Simulation summary

According to r2SCAN meta-GGA, the (110) facet of CrCs12F28Ir3 (Immm) has a surface energy σ of 0.16 J m-2.
At the r2SCAN meta-GGA level, InO9V3 (C2/c) shows an incompressibility of 33 GPa.